Calculated properties

DFT (r2SCAN) gives an O atom (bonded to 3 In and 1 Zn; 3.64 Å from the defect) at an O vacancy holding one H (charge +1; as H on metal; the missing O was bonded to 3 In; nearest metals In at 2.0 Å, In at 2.3 Å, In at 2.3 Å, Zn at 3.0 Å and In at 3.4 Å) in amorphous In-Zn-O with In:Zn = 5:1 (remark: such values missed their lab check; a learned potential made the glass) a C_Q(¹⁷O) of 2.45 MHz and a ηQ of 0.78.
PBEsol ΔSCF on r2SCAN+rVV10 geometries gives a C atom (in C12H29N3Ta; bonded to 2 H, N and C; one of 4 alike) of the adsorbed product of the step O-H* + Ta(NtBu)(NEt2)3 → O-Ta(NtBu)(NEt2)2* + HNEt2 on OH-terminated m-ZrO2(-111) (4.5 bridging OH nm⁻²) (adsorption density 0.75 nm⁻²) (remark: its lab check passed, but had no case like this; the product may have lower forms) an EB(C 1s) (adsorbate-free surface E_vac = 0, calibrated to one experimental line) of 290.11 eV.
HISS gives Hf_Al point defect close to the interface of amorphous HfO2 on amorphous Al2O3 (at a depth of 0.4 Å in amorphous Al2O3 from interface 1, 5-fold coordinated by O) (remark: one site in one model; not converged with the cell's size; the same calculation in HSE06 missed its lab check) a defect level (+1/0) above EV of a-HfO2 of 5.04 eV and a defect level (0/-1) above EV of a-HfO2 of 5.15 eV.
DFT (r2SCAN) gives rhombohedral InGaZnO4 (R3m) with P substituting for 11.1% of the Zn (1.4×10²¹ dopants per cm³) (Ga and Zn ordered into separate layers, periodic C1h impurity centers in the neutral charge state, lattice vectors from r2SCAN before doping, SOC off) (remark: not checked against measurements; the host is distorted throughout the cell; another form is close in energy, and other methods may prefer it) a change in energy on doping of the lowest level arising from the conduction band edge splitting of -0.780 eV, a spectral weight (split conduction band edge, lowest level) of 37 %, an E(2nd-lowest split CBM level, doped) − E_CBM(undoped) of 0.351 eV and a spectral weight carried by the second-lowest level arising from the conduction-band-edge splitting of 57 %.
DFT (r2SCAN) predicts that an O atom (bonded to 1 Ga and 3 Zn; 3.54 Å from the defect) at an O vacancy holding two H (charge +2; as one H on metal and a hydroxyl; the missing O was bonded to 1 Ga and 3 Zn; nearest metals Ga at 1.7 Å, Zn at 2.3 Å, Zn at 2.8 Å, Zn at 3.0 Å and Zn at 3.4 Å) in amorphous Ga-Zn-O with Ga:Zn = 1:2 (remark: not checked against measurements; a learned potential made the glass; without the cell's charged background, about 0.2 eV higher per unit of positive charge; with the core hole its sign may differ) has an O 1s XPS binding energy shift (initial-state approximation) referenced to the mean of all O sites in the defect-free film of 0.43 eV and an initial-state ΔBE(O 1s) vs. the same atom without the defect of 0.13 eV.
hybrid DFT (HSE06) gives the Ge–vacancy complex (Ge(Al)–v(Al)) in wurtzite aluminium nitride (charge 0, spin 1, about C1 symmetry, nucleus: Ge with 4 N at 1.79 to 1.90 Å, part of the defect, 3.75 Å from the atom with the most spin) (remark: the isotropic part lacks core polarization) a ⁷³Ge hyperfine principal value A1 (ordered by increasing magnitude) of 0.28 MHz, a ⁷³Ge hyperfine principal value A2 (ordered by magnitude) of 0.32 MHz and a principal component of A(⁷³Ge) with the largest absolute value of 0.38 MHz.
hybrid DFT (HSE06) predicts that the Ca–H complex (Ca(Ga)–H(i)) in beta-gallium sesquioxide (charge +1, spin 1/2, on the Ga site with 6 O at a mean 2.00 Å, about C1 symmetry, nucleus: Ca with 6 O at 2.14 to 2.31 Å, part of the defect, 2.31 Å from the atom with the most spin) has a calcium-43 NQCC of 4.24 MHz, a quadrupolar asymmetry parameter ηQ of 0.59, a spin density integrated over the atom's Voronoi cell of -0.001 electrons, a PAW-sphere s spin population of the atom of -0.001 electrons and an integrated d spin density inside the atomic PAW sphere of -0.001 electrons.
DFT (r2SCAN) predicts that an interface-adjacent H interstitial at the coherent Al0.5Ga0.5N/GaN(0001) heterointerface (2.6 Å into the Al0.5Ga0.5N from interface 2, the N face, (000-1), of GaN against Al0.5Ga0.5N, bonded to 1 Ga + 1 N at charge +1, bonded to 1 Al + 2 Ga at charge -1) (remark: one site in one model; a metastable level in HSE06; the same calculation in HSE06 missed its lab check) has a (0/-1) charge transition level above the VBM of GaN of 1.27 eV.
ωB97M-V//ωB97X-D3(BJ) predicts that the gas-phase ligand-exchange reaction W(CH3)6 + Zn(C2H5)2 → W(C2H5)(CH3)5 + Zn(C2H5)(CH3) has an Eckart tunneling coefficient of the highest-lying transition state at 100 °C of 1, an Eckart tunneling coefficient of the highest-lying transition state at 200 °C of 1, an Eckart tunneling coefficient of the highest-lying transition state at 300 °C of 1 and an Eckart tunneling coefficient of the highest-lying transition state at 400 °C of 1.
transition-state theory on rev-vdW-DF2//r2SCAN+rVV10 predicts that the reaction AsH* → As* + H* (decomposition of an adsorbed fragment; the group's H moves to a surface Ge atom that is two bonds from its site) bridging the two atoms of one dimer (Ge and Ge) on otherwise clean Ge(001)-2×1 (2.56 nm² cell) (remark: r2SCAN+rVV10 missed its lab check on barriers) has a log₁₀ of the first-order rate constant for barrier crossing at 300 °C, in s⁻¹ of 4.3, a log₁₀ of the first-order rate constant for barrier crossing at 400 °C, in s⁻¹ of 5.5 and a log₁₀ of the first-order rate constant for barrier crossing at 500 °C, in s⁻¹ of 6.5.
r2SCAN with semicore states predicts that an O atom (bonded to 2 In and 1 Ga at 1.83 to 2.16 Å) in amorphous In-Ga-O with In:Ga = 1:2 (sample 6, generated by quenching, no defect introduced) (remark: such values missed their lab check; a learned potential made the glass) has a C_Q(¹⁷O) of 4.08 MHz.
r2SCAN ΔSCF on r2SCAN+rVV10 geometries predicts that a C atom (bonded to 3 H and O; one of 4 alike) of intact adsorbed Si(OMe)4 on Cu(111) (clean surface) (adsorption density 1.14 nm⁻²) (remark: its lab check passed, but had no case like this; the hole is probably overscreened in this small cell) has a BE(C 1s) relative to the Fermi edge with single-line experimental calibration of 286.99 eV.
LC-ωPBE-D3(BJ)/SMD//B3LYP-D4 gives the aqueous cleavage of the Si-O bond of Si(NH2)2(OH)-OSiH3 (a cluster model of silicon oxynitride) by OH⁻ with N(CH3)4⁺ (3 further explicit waters, etchant at 1 mol/L, its parts already together, associative path) (remark: this method missed its lab check) a ΔG‡ at 25 °C (maximum rise in G from the reactants or any prior minimum) of 49.9 kJ mol⁻¹ and a log10 of the pseudo-first-order Eyring rate constant per bond in s⁻¹ at 25 °C and 1 mol/L preassociated etchant of 4.0.
r2SCAN+rVV10 predicts that the band of the O-H stretch of weakly hydrogen-bonded OH bonded to Si (the lower in wavenumber of 2 such; 2 modes per cell) at the reacting site before the step O-H* + HfBr4 → O-HfBr3* + HBr on OH-terminated α-cristobalite SiO2(101) with 4.9 single Si-OH groups per nm² (in-plane cell area of 1.6 nm²) (remark: such values missed their lab check in r2SCAN+rVV10; rough for a hydrogen-bonded group) has a Morse-corrected vibrational frequency of 3499 cm^-1.
rev-vdW-DF2 gives SiH3Cl/NiSi2(111) (Si-terminated, Si precoverage 15.6 nm⁻²) (in-plane cell area 1.15 nm²) a d_Si–H of the adsorbed species of 1.49 Å and a d_Si–Cl of the adsorbed species of 2.08 Å.
LAK ΔSCF on r2SCAN geometries gives a Ga atom (neighbours O at 1.83, 1.85 and 1.94 Å; H at 1.58 Å; nearest metal Ga at 2.95 Å; 1.58 Å from the defect) at interstitial H (charge -1; as H on metal; nearest metals Ga at 1.6 Å, Zn at 2.1 Å, Zn at 2.8 Å, Ga at 2.9 Å and Zn at 3.5 Å) in amorphous Ga-Zn-O with Ga:Zn = 2:1 (remark: not checked against measurements; a learned potential made the glass; usually not the lowest form at this charge; includes a lasting rearrangement of the glass; without the cell's charged background, about 0.2 eV higher per unit of positive charge) a ΔBE(Ga 2p) relative to the Ga mean in the defect-free film of -0.25 eV.